DFT results

Al1 Cd1 N3 Si1 (space group P2_1), +3% biaxial strain in the (100) plane, other dimensions held / r²SCAN / lowest q = 0 optical phonon frequency ν_opt (minus sign if imaginary): 106.0 cm-1
CaC2-type BaO2, +0.75% uniaxial strain along [001] / revPBE0 / calculated band gap Eg: 4.70 eV
Cd4 S1 Se3 (space group P-4m2) / r²SCAN+D3(BJ) / calculated band gap Eg: 1.14 eV
As1 Bi3 Ge2 Zn2 (space group C2), on the lattice of Zn2Sn2Bi3As / r²SCAN (remark: without LO-TO splitting) / highest-frequency Γ mode without LO–TO splitting: 199 cm-1
BaO (space group P63/mmc) / vdW-DF2 / lowest q = 0 optical phonon frequency ν_opt (minus sign if imaginary): 87.22 cm-1
Ag2 Bi1 Br1 Cl5 Na1 (space group P1) / GGA-PBEsol / atomic volume: 25.9 Å³ per atom
Al1 Hg2 K1 S4 (space group I222) / r²SCAN+rVV10+SOC / atomic volume: 25.1 Å³ per atom
Ta2NbRu (space group P4/mmm), -2.25% biaxial strain in the (100) plane / HSE / lowest q = 0 optical phonon frequency ν_opt (minus sign if imaginary): 128.3 cm-1